HSE06 with r2SCAN's spin-orbit shift run on 2D heterostructure SnS₂/TiNBr finished: calculated Eg(bottom layer) = 1.597 eV, calculated Eg(top layer) = 2.457 eV